DFT results

r2SCAN meta-GGA predicts that Rh2AuSn [Fm-3m] has a shear modulus of 51.6 GPa, a Young's modulus of 142 GPa, a Poisson ratio of 0.38, a density of 13.5 g/cm³, a hydrostatic bulk modulus of 194 GPa and a universal anisotropy index of 1.3.

r2SCAN meta-GGA gives Sc4SiS3 [I4/mmm] a shear modulus of 66.6 GPa, a Young's modulus of 163 GPa, a Poisson ratio of 0.22, a density of 3.43 g/cm³, a hydrostatic bulk modulus of 97.4 GPa and a universal anisotropy index of 0.47.

r2SCAN meta-GGA gives GdPdAl [#62] a shear modulus of 33.0 GPa, a Young's modulus of 89.2 GPa, a Poisson ratio of 0.35, a density of 7.98 g/cm³, a hydrostatic bulk modulus of 99.2 GPa and a universal anisotropy index of 0.53.

In experiments on Na2UF6 (α, cubic fluorite, Fm-3m), the density is 5.08 g/cm³ (X-ray diffraction). r²SCAN+U predicts that Na2UF6 [#147] has a shear modulus of 33.3 GPa, a Young's modulus of 84.8 GPa, a Poisson ratio of 0.27, a density of 5.75 g/cm³, a hydrostatic bulk modulus of 62.5 GPa and a universal anisotropy index of 0.13.

r2SCAN meta-GGA predicts that Ni2Sn [#194] has a shear modulus of 43.9 GPa, a Young's modulus of 121 GPa, a Poisson ratio of 0.38, a density of 9.61 g/cm³, a hydrostatic bulk modulus of 165 GPa and a universal anisotropy index of 1.7.

r2SCAN meta-GGA predicts that Nb4Ni [#69] has a shear modulus of 51.2 GPa, a Young's modulus of 140 GPa, a Poisson ratio of 0.37, a density of 8.68 g/cm³, a hydrostatic bulk modulus of 182 GPa and a universal anisotropy index of 0.18.

r2SCAN meta-GGA gives ZrPd9Ga2 [#123] a shear modulus of 58.1 GPa, a Young's modulus of 157 GPa, a Poisson ratio of 0.35, a density of 10.9 g/cm³, a hydrostatic bulk modulus of 176 GPa and a universal anisotropy index of 1.2.

Experiment gives SiC (alpha, P63mc) a shear modulus of 192 GPa (293 K). Experiment gives SiC (phase not stated) a Poisson's ratio of 0.19 (298 K) and a bulk modulus of 221 GPa. Experiment gives SiC (α (6H), P63mc) a density of 3.2 g/cm³. Experiment gives SiC (α, P63mc) a Young's modulus of 400 GPa (ceramic, sintered). r2SCAN meta-GGA gives 87R-SiC [#160] a shear modulus of 203 GPa, a Young's modulus of 469 GPa, a Poisson ratio of 0.16, a density of 3.22 g/cm³, a hydrostatic bulk modulus of 228 GPa and a universal anisotropy index of 0.12.